Relaxed structures from a DFT study of the etch step (*O)3Si(OH) + HF(g) + NH3(g) → (*O)2SiF(OH) + *OH + NH3(g) (HF breaking the Si-O back bond, with NH3 as the proton's relay) on amorphous SiO2 with 2.1 OSiMe3 and 2.1 OH per nm²

They can include metastable forms, forms that only their symmetry keeps from distorting, and reference structures, such as a clean host or a free molecule. Many lattices were held, and may come from another functional. Learned potentials proposed many of the starting structures, and made any amorphous part.

A slab (9 C, 1 F, 40 H, 1 N, 60 O and 32 Si atoms), relaxed in r2SCAN+rVV10 with the first 34 atoms held:
143
Lattice="12.0481 0 0 -0.1842 12.0409 0 0 0 27.5" pbc="T T F"
H 6.495 8.504 6
H 1.397 2.37 6.221
H 5.891 4.253 6.189
H 11.44 11.547 6.235
O 0.269 11.591 6.618
O 0.771 2.226 6.933
O 8.161 3.645 7.092
H 10.633 4.226 7.212
Si 6.606 3.958 7.436
Si 6.571 8.685 7.449
Si 0.771 0.764 7.654
O 7.192 10.182 7.743
H 2.94 4.14 7.884
Si 9.444 3.98 8.027
O 5.941 2.668 8.148
O 7.549 7.546 8.092
O 5.076 8.57 8.086
O 2.237 0.405 8.21
O 6.488 5.182 8.481
O 9.145 0.083 8.704
O 11.695 0.874 8.784
O 9.067 5.368 8.81
O 3.884 10.753 8.875
O 9.703 2.679 8.951
Si 7.654 6.183 8.968
Si 7.948 10.878 9
Si 3.326 0.06 9.347
Si 10.2 1.178 9.301
Si 4.285 9.267 9.312
O 8.806 9.659 9.647
O 2.968 8.441 9.835
O 6.863 11.426 10.101
O 5.329 9.28 10.562
O 2.308 11.819 10.685
Si 3.012 4.293 9.33
O 3.008 5.89 9.45
O 4.474 1.163 9.663
Si 5.366 2.517 9.671
O 4.383 3.748 9.991
O 1.806 3.592 10.161
O 7.326 6.427 10.537
Si 2.852 7.016 10.567
O 6.531 2.626 10.813
O 10.331 1.083 10.908
Si 9.204 9.477 11.212
O 1.409 6.785 11.273
O 10.691 10.008 11.477
O 11.737 3.243 11.567
O 4.144 7.015 11.565
Si 1.304 3.309 11.681
O 9.007 7.968 11.724
Si 7.097 11.48 11.698
O 9.046 3.162 11.786
Si 10.454 2.34 11.94
Si 4.963 8.391 11.903
Si 7.603 2.442 12.022
Si 7.665 7.083 11.97
Si 2.014 0.288 12.143
O 7.912 0.857 12.093
O 8.187 10.369 12.098
O 1.98 1.922 12.228
O 0.325 11.822 12.377
O 6.408 7.996 12.496
O 1.688 4.578 12.649
Si 1.161 6.125 12.741
O 5.827 11.248 12.671
O 3.947 9.231 12.836
Si 11.41 10.608 12.794
O 7.948 6.041 13.162
O 11.694 6.169 13.321
O 0.24 9.368 13.349
O 2.767 11.615 13.269
O 10.716 1.819 13.44
O 7.134 2.81 13.533
O 1.947 7.184 13.712
O 10.305 11.238 13.829
Si 3.363 10.257 13.941
Si 5.948 11.242 14.316
Si 1.149 8.469 14.35
H 8.032 10.407 14.413
Si 10.276 0.691 14.508
Si 8.252 6.385 14.742
O 6.179 0.72 14.8
O 9.722 7.082 14.813
O 7.155 10.259 14.791
O 8.729 1.02 14.87
Si 7.329 1.843 14.851
Si 11.238 6.555 14.861
H 7.087 8.306 14.945
O 2.284 9.49 14.885
O 4.589 10.624 14.925
O 7.159 7.425 15.348
O 0.116 7.811 15.403
O 8.358 5.076 15.645
H 7.73 4.339 15.717
O 11.167 0.747 15.836
O 11.483 5.294 15.804
O 7.098 2.766 16.145
H 4.041 1.959 16.205
H 10.455 9.659 16.169
H 4.976 4.956 16.342
H 0.598 2.633 16.609
H 1.264 10.905 16.674
H 1.935 3.783 16.759
H 9.035 10.552 16.781
H 5.183 9.493 16.932
C 10.083 10.296 16.976
H 6.605 8.717 17.11
H 4.86 0.764 17.226
C 4.542 1.808 17.166
C 1.004 3.442 17.224
Si 11.081 11.848 17.219
C 5.436 4.727 17.309
Si 5.988 2.949 17.404
Si 11.845 4.847 17.359
H 6.269 5.421 17.45
N 6.011 9.436 17.52
H 6.644 10.8 17.531
C 0.836 11.491 17.492
F 7.019 11.739 17.505
H 1.596 0.377 17.573
H 9.765 3.549 17.655
H 1.505 6.599 17.749
H 10.099 9.7 17.896
H 3.807 1.992 17.956
H 4.69 4.93 18.085
H 1.256 3.029 18.206
C 10.257 4.365 18.193
H 9.565 5.212 18.2
C 0.582 6.286 18.245
H -0.084 7.154 18.279
H 9.505 1.02 18.438
H 5.716 9.111 18.435
H 0.981 10.923 18.417
C 10.555 0.778 18.631
H 11.1 1.708 18.805
H 7.166 1.553 19.039
C 6.865 2.603 18.998
H 7.755 3.227 19.114
H 10.421 4.045 19.226
H 0.83 6.011 19.275
H 10.593 0.188 19.553
H 6.202 2.803 19.846

A slab (9 C, 1 F, 40 H, 1 N, 60 O and 32 Si atoms), relaxed in r2SCAN+rVV10 with the first 34 atoms held:
143
Lattice="12.0481 0 0 -0.1842 12.0409 0 0 0 27.5" pbc="T T F"
H 6.495 8.504 6
H 1.397 2.37 6.221
H 5.891 4.253 6.189
H 11.44 11.547 6.235
O 0.269 11.591 6.618
O 0.771 2.226 6.933
O 8.161 3.645 7.092
H 10.633 4.226 7.212
Si 6.606 3.958 7.436
Si 6.571 8.685 7.449
Si 0.771 0.764 7.654
O 7.192 10.182 7.743
H 2.94 4.14 7.884
Si 9.444 3.98 8.027
O 5.941 2.668 8.148
O 7.549 7.546 8.092
O 5.076 8.57 8.086
O 2.237 0.405 8.21
O 6.488 5.182 8.481
O 9.145 0.083 8.704
O 11.695 0.874 8.784
O 9.067 5.368 8.81
O 3.884 10.753 8.875
O 9.703 2.679 8.951
Si 7.654 6.183 8.968
Si 7.948 10.878 9
Si 3.326 0.06 9.347
Si 10.2 1.178 9.301
Si 4.285 9.267 9.312
O 8.806 9.659 9.647
O 2.968 8.441 9.835
O 6.863 11.426 10.101
O 5.329 9.28 10.562
O 2.308 11.819 10.685
Si 3.009 4.296 9.326
O 3.002 5.894 9.438
O 4.469 1.167 9.662
Si 5.361 2.521 9.665
O 4.377 3.751 9.988
O 1.801 3.599 10.157
O 7.341 6.424 10.542
Si 2.862 7.014 10.562
O 6.538 2.654 10.783
O 10.34 1.071 10.907
Si 9.224 9.484 11.2
O 1.422 6.786 11.275
O 4.164 7.003 11.546
O 10.717 9.999 11.461
O 11.744 3.239 11.568
O 9.061 3.157 11.747
Si 1.31 3.308 11.677
O 9.009 7.981 11.737
Si 7.039 11.467 11.736
Si 10.461 2.332 11.93
Si 4.963 8.394 11.894
Si 7.611 2.449 11.981
Si 7.667 7.092 11.971
Si 2.03 0.295 12.143
O 7.874 0.864 12.076
O 8.217 10.394 12.072
O 1.994 1.929 12.225
O 0.344 11.825 12.376
O 6.406 7.996 12.493
O 1.694 4.575 12.651
Si 1.176 6.123 12.739
O 3.896 9.211 12.785
Si 11.428 10.608 12.781
O 5.892 11.149 12.806
O 7.947 6.067 13.187
O 11.706 6.177 13.32
O 0.256 9.361 13.334
O 2.789 11.635 13.269
O 10.712 1.815 13.434
O 7.167 2.878 13.485
O 1.966 7.171 13.719
H 7.785 10.051 13.683
O 10.332 11.235 13.815
Si 3.404 10.27 13.897
Si 1.175 8.477 14.333
Si 10.258 0.676 14.488
O 7.389 10.125 14.572
Si 6.086 11.164 14.619
O 6.179 0.754 14.663
Si 7.318 1.86 14.761
Si 8.259 6.442 14.75
O 9.743 7.096 14.824
O 8.725 1.051 14.867
Si 11.259 6.571 14.856
O 2.313 9.493 14.86
O 4.6 10.535 14.918
H 7.359 8.516 14.988
O 7.231 7.584 15.316
O 0.145 7.818 15.4
H 7.713 4.366 15.668
O 8.234 5.184 15.728
O 11.138 0.739 15.832
O 11.475 5.301 15.798
H 3.991 2.204 15.977
O 7.08 2.793 16.067
H 10.395 9.645 16.19
H 6.063 8.104 16.413
F 6.348 11.129 16.385
H 4.518 8.791 16.499
H 0.573 2.61 16.569
H 5.159 5.089 16.599
H 1.221 10.851 16.608
H 1.903 3.767 16.698
H 8.986 10.558 16.736
H 4.655 0.831 16.863
C 4.441 1.901 16.927
N 5.432 8.753 16.949
H 5.837 9.734 16.868
C 10.022 10.301 16.981
C 0.984 3.418 17.18
Si 11.063 11.829 17.196
Si 5.975 2.867 17.322
Si 11.819 4.814 17.339
C 0.814 11.429 17.442
H 1.593 0.303 17.531
C 5.568 4.678 17.529
H 9.749 3.495 17.582
H 3.697 2.061 17.714
H 6.46 5.256 17.789
H 1.467 6.567 17.786
H 5.345 8.452 17.914
H 10.014 9.723 17.912
C 10.226 4.3 18.148
H 1.259 3.002 18.156
H 9.526 5.14 18.17
H 4.819 4.81 18.316
C 0.541 6.238 18.269
H 11.919 7.102 18.311
H 0.959 10.842 18.356
H 9.584 1.091 18.491
C 10.618 0.77 18.647
H 7.071 1.135 18.675
H 11.223 1.662 18.823
C 6.808 2.186 18.837
H 7.724 2.735 19.075
H 10.386 3.953 19.173
H 0.78 5.946 19.297
H 10.644 0.16 19.556
H 6.147 2.234 19.708

A slab (9 C, 1 F, 40 H, 1 N, 60 O and 32 Si atoms), relaxed in r2SCAN+rVV10 with the first 34 atoms held:
143
Lattice="12.0481 0 0 -0.1842 12.0409 0 0 0 27.5" pbc="T T F"
H 6.495 8.504 6
H 1.397 2.37 6.221
H 5.891 4.253 6.189
H 11.44 11.547 6.235
O 0.269 11.591 6.618
O 0.771 2.226 6.933
O 8.161 3.645 7.092
H 10.633 4.226 7.212
Si 6.606 3.958 7.436
Si 6.571 8.685 7.449
Si 0.771 0.764 7.654
O 7.192 10.182 7.743
H 2.94 4.14 7.884
Si 9.444 3.98 8.027
O 5.941 2.668 8.148
O 7.549 7.546 8.092
O 5.076 8.57 8.086
O 2.237 0.405 8.21
O 6.488 5.182 8.481
O 9.145 0.083 8.704
O 11.695 0.874 8.784
O 9.067 5.368 8.81
O 3.884 10.753 8.875
O 9.703 2.679 8.951
Si 7.654 6.183 8.968
Si 7.948 10.878 9
Si 3.326 0.06 9.347
Si 10.2 1.178 9.301
Si 4.285 9.267 9.312
O 8.806 9.659 9.647
O 2.968 8.441 9.835
O 6.863 11.426 10.101
O 5.329 9.28 10.562
O 2.308 11.819 10.685
Si 3.008 4.304 9.327
O 3.015 5.901 9.437
O 4.469 1.166 9.663
Si 5.36 2.52 9.665
O 4.37 3.745 9.989
O 1.79 3.636 10.168
O 7.348 6.424 10.543
Si 2.871 7.016 10.566
O 6.529 2.651 10.794
O 10.34 1.071 10.906
Si 9.225 9.481 11.197
O 1.435 6.789 11.287
O 10.72 10.011 11.428
O 11.733 3.247 11.574
O 4.171 7.003 11.551
Si 1.297 3.333 11.683
O 9.027 7.976 11.731
Si 7.036 11.449 11.745
O 9.051 3.15 11.751
Si 10.453 2.332 11.929
Si 4.982 8.387 11.894
Si 7.604 2.435 11.988
Si 7.688 7.082 11.978
Si 2.026 0.322 12.127
O 7.868 0.851 12.076
O 8.22 10.383 12.075
O 1.995 1.953 12.218
O 0.339 11.856 12.359
O 6.423 7.99 12.492
O 1.667 4.587 12.679
Si 11.447 10.611 12.737
Si 1.17 6.144 12.754
O 3.905 9.213 12.775
O 5.898 11.126 12.828
O 7.98 6.054 13.183
O 0.319 9.376 13.239
O 2.795 11.667 13.248
O 11.699 6.233 13.323
O 10.709 1.803 13.429
O 7.176 2.851 13.502
O 1.969 7.184 13.741
H 7.739 9.95 13.714
Si 3.4 10.291 13.847
O 10.36 11.203 13.801
Si 1.184 8.515 14.301
Si 10.273 0.642 14.464
O 7.372 10.067 14.606
O 6.183 0.737 14.679
Si 6.115 11.139 14.671
Si 7.345 1.821 14.769
Si 8.273 6.406 14.765
O 9.73 7.14 14.835
O 2.308 9.548 14.838
O 8.739 0.985 14.856
Si 11.252 6.652 14.856
O 4.569 10.57 14.912
H 4.48 3.85 15.077
H 7.205 8.346 15.156
O 7.158 7.394 15.389
O 0.117 7.932 15.368
H 7.903 4.277 15.616
O 8.432 5.086 15.659
H 5.354 5.254 15.711
O 11.176 0.71 15.798
H 1.873 3.5 15.833
O 11.548 5.424 15.836
C 4.813 4.345 15.995
O 7.173 2.734 16.097
H 10.358 9.681 16.296
H 0.459 2.594 16.371
H 4.155 10.267 16.356
F 6.324 11.112 16.389
H 3.92 4.649 16.55
H 4.437 1.231 16.717
C 1.195 3.341 16.679
H 2.293 6.438 16.744
H 1.148 10.762 16.685
H 8.96 10.615 16.827
Si 5.872 3.22 17.025
C 9.998 10.363 17.072
Si 0.359 4.931 17.151
Si 11.052 11.883 17.208
N 4.066 10.185 17.425
H 1.61 0.291 17.483
H 1.785 2.928 17.505
C 0.804 11.429 17.483
C 4.922 1.708 17.574
C 1.635 6.23 17.595
H 3.95 9.214 17.7
H 4.966 10.564 17.734
H 3.277 10.744 17.75
H 1.152 7.167 17.886
H 5.611 0.985 18.023
H 9.992 9.812 18.019
H 7.224 4.946 18.126
H 10.373 4.065 18.234
H 4.159 1.978 18.311
H 9.64 1.318 18.359
H 2.259 5.887 18.428
H 0.913 10.916 18.447
C 6.604 4.116 18.478
C 11.192 4.721 18.544
C 10.648 0.952 18.579
H 11.299 1.822 18.698
H 10.752 5.686 18.813
H 7.235 3.455 19.08
H 5.824 4.523 19.129
H 11.651 4.297 19.443
H 10.612 0.421 19.536

A slab (9 C, 1 F, 40 H, 1 N, 60 O and 32 Si atoms), relaxed in r2SCAN+rVV10 with the first 34 atoms held:
143
Lattice="12.0481 0 0 -0.1842 12.0409 0 0 0 27.5" pbc="T T F"
H 6.495 8.504 6
H 1.397 2.37 6.221
H 5.891 4.253 6.189
H 11.44 11.547 6.235
O 0.269 11.591 6.618
O 0.771 2.226 6.933
O 8.161 3.645 7.092
H 10.633 4.226 7.212
Si 6.606 3.958 7.436
Si 6.571 8.685 7.449
Si 0.771 0.764 7.654
O 7.192 10.182 7.743
H 2.94 4.14 7.884
Si 9.444 3.98 8.027
O 5.941 2.668 8.148
O 7.549 7.546 8.092
O 5.076 8.57 8.086
O 2.237 0.405 8.21
O 6.488 5.182 8.481
O 9.145 0.083 8.704
O 11.695 0.874 8.784
O 9.067 5.368 8.81
O 3.884 10.753 8.875
O 9.703 2.679 8.951
Si 7.654 6.183 8.968
Si 7.948 10.878 9
Si 3.326 0.06 9.347
Si 10.2 1.178 9.301
Si 4.285 9.267 9.312
O 8.806 9.659 9.647
O 2.968 8.441 9.835
O 6.863 11.426 10.101
O 5.329 9.28 10.562
O 2.308 11.819 10.685
Si 3.035 4.32 9.338
O 3.139 5.906 9.538
O 4.491 1.14 9.657
Si 5.376 2.494 9.68
O 4.372 3.704 10.005
O 1.769 3.686 10.131
O 7.279 6.451 10.521
Si 2.879 7.049 10.621
O 10.292 1.109 10.906
O 6.51 2.58 10.864
Si 9.276 9.398 11.161
O 1.408 6.803 11.259
O 10.785 9.872 11.386
O 11.651 3.324 11.464
Si 1.22 3.372 11.624
O 4.086 7.158 11.71
O 9.012 7.911 11.697
Si 7.172 11.385 11.707
Si 10.435 2.367 11.93
O 8.977 3.117 11.937
Si 7.631 7.086 11.962
Si 4.956 8.521 11.995
O 8.364 10.377 12.03
Si 1.927 0.35 12.073
O 7.93 0.78 12.087
O 1.892 1.979 12.149
Si 7.549 2.339 12.097
O 0.228 11.885 12.154
O 6.418 8.042 12.522
O 1.589 4.598 12.648
Si 11.478 10.595 12.649
Si 1.101 6.155 12.718
O 6.099 10.982 12.866
O 4.028 9.429 12.978
O 7.89 5.982 13.101
O 11.61 6.259 13.226
O 0.418 9.443 13.186
O 2.572 11.671 13.241
O 10.894 1.828 13.378
O 7.004 2.498 13.63
O 1.892 7.162 13.741
O 10.42 11.222 13.747
Si 3.275 10.443 14.03
H 8.852 10.485 14.198
Si 1.145 8.514 14.294
Si 10.49 0.69 14.442
Si 6.589 10.772 14.438
Si 8.242 6.13 14.696
O 8.068 10.175 14.672
Si 11.183 6.629 14.776
O 9.624 6.984 14.809
O 8.995 1.082 14.896
Si 7.454 1.576 14.928
O 2.263 9.487 14.917
O 6.633 0.199 15.109
F 5.858 9.519 15.12
O 4.131 11.217 15.135
H 6.787 7.765 15.218
O -0.037 7.972 15.259
H 4.449 3.733 15.408
O 8.575 4.711 15.364
O 7.047 6.876 15.494
H 7.92 4.047 15.624
O 11.473 0.686 15.705
O 11.615 5.418 15.725
H 5.438 5.08 16.005
H 4.174 10.763 16.04
H 1.979 3.563 16.066
O 7.189 2.513 16.212
C 4.877 4.189 16.308
H 0.517 2.681 16.489
H 10.758 9.71 16.468
H 2.299 6.512 16.72
C 1.215 3.443 16.841
H 4.518 1.007 16.894
H 4.046 4.523 16.937
H 9.296 10.59 16.899
H 1.469 10.987 16.928
Si 0.341 5.052 17.136
Si 5.95 2.991 17.233
C 10.343 10.431 17.177
Si 11.301 12.021 17.215
H 3.476 9.173 17.343
C 1.582 6.391 17.54
N 4.108 9.952 17.501
H 1.818 0.584 17.568
C 1.04 11.709 17.631
H 1.71 3.07 17.744
H 1.09 7.354 17.708
C 5.002 1.479 17.754
H 4.998 9.567 17.797
H 9.712 1.493 18.014
H 5.666 0.739 18.214
H 10.289 4.261 18.155
H 10.356 9.963 18.168
H 7.394 4.671 18.307
H 3.729 10.505 18.262
C 10.685 1.171 18.401
H 2.148 6.134 18.442
H 4.228 1.742 18.484
C 11.085 4.946 18.46
H 11.292 2.066 18.558
H 10.629 5.928 18.621
H 1.136 11.302 18.644
C 6.803 3.82 18.66
H 7.479 3.132 19.177
H 10.52 0.702 19.376
H 6.081 4.195 19.392
H 11.485 4.601 19.419

A slab (9 C, 1 F, 40 H, 1 N, 60 O and 32 Si atoms), relaxed in r2SCAN+rVV10 with the first 34 atoms held:
143
Lattice="12.0481 0 0 -0.1842 12.0409 0 0 0 27.5" pbc="T T F"
H 6.495 8.504 6
H 1.397 2.37 6.221
H 5.891 4.253 6.189
H 11.44 11.547 6.235
O 0.269 11.591 6.618
O 0.771 2.226 6.933
O 8.161 3.645 7.092
H 10.633 4.226 7.212
Si 6.606 3.958 7.436
Si 6.571 8.685 7.449
Si 0.771 0.764 7.654
O 7.192 10.182 7.743
H 2.94 4.14 7.884
Si 9.444 3.98 8.027
O 5.941 2.668 8.148
O 7.549 7.546 8.092
O 5.076 8.57 8.086
O 2.237 0.405 8.21
O 6.488 5.182 8.481
O 9.145 0.083 8.704
O 11.695 0.874 8.784
O 9.067 5.368 8.81
O 3.884 10.753 8.875
O 9.703 2.679 8.951
Si 7.654 6.183 8.968
Si 7.948 10.878 9
Si 3.326 0.06 9.347
Si 10.2 1.178 9.301
Si 4.285 9.267 9.312
O 8.806 9.659 9.647
O 2.968 8.441 9.835
O 6.863 11.426 10.101
O 5.329 9.28 10.562
O 2.308 11.819 10.685
Si 3.011 4.293 9.33
O 3.021 5.89 9.45
O 4.474 1.165 9.655
Si 5.368 2.513 9.672
O 4.386 3.75 10.002
O 1.801 3.601 10.156
O 7.318 6.423 10.535
Si 2.844 7.019 10.561
O 6.529 2.62 10.82
O 10.333 1.085 10.906
Si 9.206 9.464 11.208
O 1.398 6.794 11.254
O 10.69 10.005 11.456
O 11.726 3.257 11.554
O 4.137 7.018 11.562
Si 1.294 3.311 11.675
O 9.009 7.953 11.719
Si 7.099 11.461 11.704
O 9.041 3.151 11.794
Si 10.458 2.339 11.939
Si 4.962 8.396 11.906
Si 7.608 2.412 12.021
Si 7.667 7.071 11.971
Si 2.015 0.294 12.144
O 7.932 0.834 12.082
O 8.18 10.341 12.1
O 1.967 1.925 12.203
H 4.764 4.698 12.386
O 0.319 11.833 12.354
O 6.402 7.973 12.497
O 1.675 4.591 12.633
Si 1.134 6.133 12.719
O 5.847 11.237 12.698
O 3.945 9.229 12.838
Si 11.418 10.609 12.768
O 7.947 6.001 13.14
O 11.661 6.202 13.271
O 0.265 9.37 13.294
O 2.754 11.602 13.261
O 10.736 1.811 13.432
N 4.826 4.706 13.401
O 7.117 2.758 13.53
H 5.811 4.801 13.631
H 4.356 5.552 13.709
O 1.932 7.169 13.705
O 10.309 11.227 13.805
Si 3.356 10.259 13.947
H 4.31 3.44 14.032
Si 1.142 8.476 14.327
Si 5.957 11.181 14.347
H 7.992 10.244 14.372
Si 10.298 0.677 14.496
F 4.022 2.592 14.491
Si 8.27 6.287 14.737
Si 11.234 6.563 14.83
O 9.704 7.05 14.809
O 7.139 10.164 14.82
O 6.262 0.63 14.899
O 8.766 1.039 14.887
Si 7.336 1.818 14.861
O 2.273 9.483 14.877
O 4.574 10.617 14.931
H 7.029 8.139 15.174
O 7.104 7.197 15.389
O 0.075 7.847 15.36
O 8.478 4.922 15.534
H 7.826 4.233 15.747
O 11.561 5.303 15.744
O 11.209 0.704 15.811
O 7.102 2.755 16.146
H 2.004 3.49 16.085
H 4.423 4.408 16.175
H 10.375 9.67 16.211
H 0.572 2.512 16.404
H 4.266 1.433 16.64
H 1.216 10.776 16.714
C 1.206 3.303 16.813
H 8.976 10.597 16.779
H 5.732 5.405 16.859
C 5.071 4.552 17.044
C 10.014 10.33 17.004
H 2.158 6.398 17.06
Si 0.228 4.837 17.17
Si 11.082 11.842 17.217
Si 6.005 2.99 17.412
C 4.873 1.528 17.544
C 0.809 11.396 17.517
H 1.617 0.252 17.589
H 5.419 0.592 17.696
H 1.682 2.921 17.724
C 1.355 6.192 17.775
H 4.431 4.812 17.894
H 10 9.745 17.93
H 10.173 3.828 17.963
H 0.817 7.127 17.952
H 9.604 1.249 18.331
H 4.202 1.664 18.4
C 10.88 4.558 18.367
H 10.331 5.491 18.531
H 0.916 10.836 18.451
C 10.599 0.868 18.583
H 1.827 5.893 18.718
H 11.246 1.729 18.768
H 7.778 4.014 18.799
C 7.055 3.203 18.931
H 7.611 2.294 19.176
H 11.226 4.198 19.341
H 10.514 0.305 19.518
H 6.432 3.452 19.796

A slab (9 C, 1 F, 40 H, 1 N, 60 O and 32 Si atoms), relaxed in r2SCAN+rVV10 with the first 34 atoms held:
143
Lattice="12.0481 0 0 -0.1842 12.0409 0 0 0 27.5" pbc="T T F"
H 6.495 8.504 6
H 1.397 2.37 6.221
H 5.891 4.253 6.189
H 11.44 11.547 6.235
O 0.269 11.591 6.618
O 0.771 2.226 6.933
O 8.161 3.645 7.092
H 10.633 4.226 7.212
Si 6.606 3.958 7.436
Si 6.571 8.685 7.449
Si 0.771 0.764 7.654
O 7.192 10.182 7.743
H 2.94 4.14 7.884
Si 9.444 3.98 8.027
O 5.941 2.668 8.148
O 7.549 7.546 8.092
O 5.076 8.57 8.086
O 2.237 0.405 8.21
O 6.488 5.182 8.481
O 9.145 0.083 8.704
O 11.695 0.874 8.784
O 9.067 5.368 8.81
O 3.884 10.753 8.875
O 9.703 2.679 8.951
Si 7.654 6.183 8.968
Si 7.948 10.878 9
Si 3.326 0.06 9.347
Si 10.2 1.178 9.301
Si 4.285 9.267 9.312
O 8.806 9.659 9.647
O 2.968 8.441 9.835
O 6.863 11.426 10.101
O 5.329 9.28 10.562
O 2.308 11.819 10.685
Si 3.011 4.295 9.33
O 3.022 5.892 9.454
O 4.475 1.16 9.661
Si 5.364 2.514 9.666
O 4.378 3.741 9.993
O 1.795 3.607 10.158
O 7.314 6.455 10.522
Si 2.86 7.018 10.569
O 6.539 2.62 10.793
O 10.336 1.097 10.907
Si 9.191 9.47 11.214
O 1.419 6.791 11.276
O 10.674 10.018 11.459
O 11.731 3.261 11.576
O 4.143 7.025 11.576
Si 1.299 3.321 11.679
O 9.011 7.963 11.737
Si 7.096 11.484 11.703
O 9.039 3.163 11.807
Si 10.453 2.348 11.947
Si 4.98 8.39 11.913
Si 7.598 2.434 12.009
Si 7.675 7.063 11.971
Si 1.998 0.303 12.128
O 7.938 0.854 12.067
O 8.157 10.344 12.109
O 1.981 1.934 12.218
O 0.304 11.851 12.336
O 6.414 7.959 12.52
O 1.702 4.583 12.65
Si 1.172 6.128 12.741
O 5.833 11.296 12.7
Si 11.414 10.621 12.761
O 3.983 9.242 12.864
O 7.996 5.931 13.057
O 11.699 6.175 13.3
O 0.289 9.393 13.272
O 2.737 11.619 13.256
O 10.732 1.804 13.435
O 7.05 2.769 13.499
O 1.942 7.188 13.728
O 10.322 11.224 13.816
Si 3.348 10.278 13.935
Si 1.138 8.494 14.32
H 7.852 10.122 14.29
Si 5.929 11.276 14.347
Si 10.266 0.674 14.487
Si 8.43 5.914 14.63
O 8.716 1.015 14.826
Si 7.329 1.855 14.832
O 9.712 6.905 14.845
O 6.163 0.742 14.895
Si 11.279 6.541 14.853
O 2.276 9.499 14.882
O 7.111 10.317 14.877
O 4.537 10.701 14.938
O 8.95 4.436 15.028
O 0.054 7.883 15.35
H 4.196 3.581 15.447
O 7.173 6.436 15.49
H 8.395 3.966 15.674
H 5.232 5.003 15.673
O 11.129 0.726 15.835
O 11.718 5.33 15.794
H 5.126 7.579 15.769
O 7.199 2.763 16.16
C 4.714 4.192 16.193
H 10.411 9.667 16.244
H 4.848 9.095 16.328
H 7.32 6.851 16.375
N 4.966 8.126 16.613
H 0.386 2.569 16.738
H 8.93 10.517 16.705
H 1.895 3.483 16.756
H 3.956 4.632 16.849
H 1.12 10.874 16.886
H 4.672 1.061 17.048
H 4.096 7.814 17.032
C 9.964 10.316 17.003
Si 5.931 3.195 17.185
C 0.949 3.331 17.284
Si 10.939 11.879 17.252
Si -0.017 4.912 17.362
H 6.11 7.902 17.36
H 1.927 6.417 17.58
H 1.448 0.384 17.722
C 0.669 11.51 17.655
C 5.138 1.647 17.844
H 9.812 3.92 17.77
F 7.054 7.621 17.774
H 9.918 9.742 17.935
C 0.997 6.271 18.141
H 0.459 7.223 18.146
H 9.32 1.204 18.236
C 10.402 4.715 18.236
H 7.116 5.133 18.197
H 9.815 5.639 18.188
H 1.179 2.941 18.281
H 5.863 1.007 18.357
C 6.703 4.183 18.549
C 10.321 0.896 18.558
H 4.359 1.909 18.569
H 0.751 10.983 18.611
H 10.899 1.801 18.761
H 7.506 3.62 19.035
H 1.263 6.026 19.174
H 5.958 4.421 19.315
H 10.53 4.46 19.293
H 10.214 0.345 19.498
